## Ru$_{4}$Cu (space group I4/m)
DFT-r2SCAN results
mass density: 11.69 g/cm³
mean nearest-neighbour (NN) spacing: 2.632 Å
a: 5.970 Å
cell length c: 3.728 Å
average of the 12 shortest interatomic distances from the Ru site: 2.659 Å

## Zn$_{3}$NbAu$_{4}$ (space group P4/mmm)
DFT-PBEsol results
mass density: 14.20 g/cm³
mean nearest-neighbour (NN) spacing: 2.738 Å
a: 2.966 Å
cell length c: 14.32 Å
average of the 12 shortest interatomic distances from the Zn site: 2.802 Å

## Ca$_{2}$Li$_{5}$Al$_{2}$ (space group P4/mmm)
DFT-r2SCAN results
mass density: 1.348 g/cm³
mean nearest-neighbour (NN) spacing: 2.794 Å
a: 5.022 Å
Li-site bond distance averaged over the first neighbor shell: 3.027 Å

## AuHg$_{2}$AlSe$_{4}$ (space group I$\bar{4}$2m)
DFT-r2SCAN results
mass density: 7.276 g/cm³
mean nearest-neighbour (NN) spacing: 2.504 Å
a: 6.018 Å
cell length c: 11.86 Å
average of the 4 shortest interatomic distances from the Au site: 2.621 Å

## Nb$_{2}$Pd$_{2}$GeSi (space group Pmc2$_{1}$)
DFT-r2SCAN results
mass density: 8.936 g/cm³
mean nearest-neighbour (NN) spacing: 2.510 Å
a: 3.771 Å
lattice parameter b: 7.551 Å
cell length c: 6.517 Å
average of the 13 shortest interatomic distances from the Nb site: 2.920 Å

## Cd$_{5}$Mg$_{2}$Se$_{2}$Te$_{5}$ (space group R3m)
DFT-r2SCAN results
mass density: 5.086 g/cm³
mean nearest-neighbour (NN) spacing: 2.754 Å
a: 4.527 Å
cell length c: 77.62 Å
average of the 4 shortest interatomic distances from the Mg site: 2.748 Å

## Cr$_{6}$SnPb (space group Pm$\bar{3}$)
DFT-r2SCAN results
mass density: 9.613 g/cm³
a: 4.794 Å
average of the 14 shortest interatomic distances from the Cr site: 2.787 Å

## Cu2AuIn (space group P4/mmm)
DFT-r2SCAN results
mass density: 11.84 g/cm³
mean nearest-neighbour (NN) spacing: 2.758 Å
a: 4.061 Å
cell length c: 3.732 Å
average of the 12 shortest interatomic distances from the Cu site: 2.796 Å

## MnSnPAs (space group I2$_{1}$2$_{1}$2$_{1}$)
DFT-PBEsol results
remark: not the ground state
mass density: 5.161 g/cm³
mean nearest-neighbour (NN) spacing: 2.366 Å
a: 5.277 Å
lattice parameter b: 6.107 Å
cell length c: 11.16 Å
average of the 4 shortest interatomic distances from the Mn site: 2.319 Å

## MnOs6Al5 (space group Cmmm)
DFT-PBEsol results
mass density: 13.85 g/cm³
mean nearest-neighbour (NN) spacing: 2.572 Å
a: 4.222 Å
lattice parameter b: 12.67 Å
cell length c: 5.968 Å
average of the 14 shortest interatomic distances from the Os site: 2.757 Å

## V11Mn (space group Immm)
DFT-r2SCAN results
mass density: 6.574 g/cm³
mean nearest-neighbour (NN) spacing: 2.530 Å
a: 4.175 Å
lattice parameter b: 5.929 Å
cell length c: 12.56 Å
average of the 8 shortest interatomic distances from the Mn site: 2.517 Å

## CrCoF$_{6}$ (space group R$\bar{3}$)
DFT-r2SCAN results
mass density: 4.027 g/cm³
mean nearest-neighbour (NN) spacing: 1.881 Å
a: 4.928 Å
cell length c: 13.23 Å
average of the 6 shortest interatomic distances from the Co site: 1.939 Å

## Fe3CoMn2 (space group C2/m)
DFT-PBEsol results
remark: doubtful
mass density: 8.994 g/cm³
mean nearest-neighbour (NN) spacing: 2.418 Å
a: 7.797 Å
lattice parameter b: 3.434 Å
cell length c: 4.909 Å
β (conventional cell): 109.1 deg

## Nb$_{2}$Ti$_{3}$Mo$_{4}$ (space group P$\bar{3}$m1)
DFT-r2SCAN results
mass density: 8.049 g/cm³
mean nearest-neighbour (NN) spacing: 2.633 Å
a: 4.548 Å
cell length c: 8.215 Å
Ti-site bond distance averaged over the first neighbor shell: 2.919 Å

## W$_{2}$AlPt (space group Pmmm)
DFT-r2SCAN results
mass density: 16.02 g/cm³
mean nearest-neighbour (NN) spacing: 2.599 Å
a: 2.735 Å
lattice parameter b: 4.242 Å
cell length c: 5.270 Å
average of the 12 shortest interatomic distances from the Al site: 2.782 Å

## Ir3Ge (space group Pm-3m)
DFT-r2SCAN results
mass density: 18.85 g/cm³
mean nearest-neighbour (NN) spacing: 2.725 Å
a: 3.853 Å
average of the 12 shortest interatomic distances from the Ir site: 2.725 Å